Simulation summary

At the r²SCAN+rVV10 level, a C atom (in C8H21HfO4; bonded to 3 H and C; C-C 1.51 Å; one of 2 alike) of reacted Hf(OEt)4 (turned into C8H21HfO4 (with H from the slab, on O)) on OH-terminated α-cristobalite SiO₂(101) bearing 4.9 single Si–OH groups per square nanometer (surface coverage 0.61 nm⁻²) (remark: other products may be lower) shows a C-H bond distance of 1.09 angstrom and a vertical distance above the highest heavy atom of the adsorbate-free surface of 2.2 angstrom.
According to r²SCAN+rVV10, a C atom (bonded to H, C and N; one of 2 alike) of intact adsorbed imidazole on Si(100)-(2×1), with one Cl on each dimer atom (coverage 0.85 per nm²) (remark: a bond of the surface opens) has a C-H bond distance of 1.08 angstrom, an interatomic distance between bonded C atoms of 1.36 angstrom, a C-N bond distance of 1.39 angstrom and a vertical distance above the highest heavy atom of the adsorbate-free surface of 0.9 angstrom.
According to r²SCAN+rVV10, a C atom (bonded to 3 H and C; one of 2 alike) of intact adsorbed AlMe2(OiPr) on half-monolayer (2×1) phase of O in triply coordinated sites on Mo(110) (surface coverage 0.89 nm⁻²) (remark: at best metastable, as a reacted form is lower) has a C-H bond distance of 1.09 angstrom, an interatomic distance between bonded C atoms of 1.51 angstrom and a vertical distance above the highest heavy atom of the adsorbate-free surface of 2.3 angstrom.
According to r²SCAN+rVV10, a C atom (in C8H10ORu; bonded to H, 2 C and Ru; one of 5 alike) of reacted RuCpEt(CO)2 (split into C8H10ORu (on Ru) and CO (on Ru)) on bare Ru(0001) slab (surface coverage 0.99 nm⁻²) (remark: other products may be lower) has a C-H bond distance of 1.08 angstrom, a shortest C–C bond length of 1.42 angstrom, a maximum bond distance r_max(C–C) of 1.43 angstrom, a C-Ru bond distance of 2.25 angstrom and a vertical distance above the highest heavy atom of the adsorbate-free surface of 4.3 angstrom.
According to r²SCAN+rVV10, a C atom (bonded to 2 H, O and C; one of 4 alike) of intact adsorbed Si(OEt)4 on (1̄11)-oriented monoclinic HfO₂ after surface hydroxylation (2.3 × 10¹⁴ terminal and 2.3 × 10¹⁴ bridging OH groups/cm²) (surface coverage 0.76 nm⁻²) has a C-H bond distance of 1.10 angstrom, a C-O bond distance of 1.41 angstrom, an interatomic distance between bonded C atoms of 1.52 angstrom and a vertical distance above the highest heavy atom of the adsorbate-free surface of 3.5 angstrom.
At the r²SCAN+rVV10 level, a C atom (in C14H17Ru; bonded to H, 2 C and Ru, and to Ir of the surface) of the adsorbed product of the step Ru(EtCp)2 → C14H17Ru* + H* (Ru(EtCp)2 dissociates at a C-H bond of an ethyl's CH3) on bare Ir(111) slab (surface coverage 0.98 nm⁻²) (remark: the product may have lower forms) shows a C-H bond distance of 1.14 angstrom, an interatomic distance between bonded C atoms of 1.46 angstrom, a C-Ru bond distance of 2.21 angstrom, a C–Ir(surf) bond length of 2.25 angstrom and a vertical distance above the highest heavy atom of the adsorbate-free surface of 2.3 angstrom.
According to r²SCAN+rVV10, a C atom (in CHO2; bonded to H and 2 O) of reacted HCOOH (split into CHO2 (on Al) and H (on O)) on bare α-Al2O3(0001) (coverage 0.73 per nm²) (remark: other products may be lower) has a C-H bond distance of 1.10 angstrom, a shortest C–O bond length of 1.23 angstrom, a longest C–O bond of 1.29 angstrom and a vertical distance above the highest heavy atom of the adsorbate-free surface of 2.8 angstrom.
According to r²SCAN+rVV10, a C atom (in C8H21N2Si; bonded to 2 H, N and C; one of 4 alike) of reacted SiH2(NEt2)2 (split into C8H21N2Si (on Co and Si) and H (on Co)) on pristine CoSi₂(111) terminated by a complete Si–Co–Si triple layer (surface coverage 0.91 nm⁻²) (remark: other products may be lower) has a C-H bond distance of 1.09 angstrom, a C-N bond distance of 1.50 angstrom, an interatomic distance between bonded C atoms of 1.52 angstrom and a vertical distance above the highest heavy atom of the adsorbate-free surface of 2.7 angstrom.